Calculated properties

Heusler Co2FeSn [Fm-3m] by r²SCAN => shear elastic modulus 85 GPa, elastic modulus 221 GPa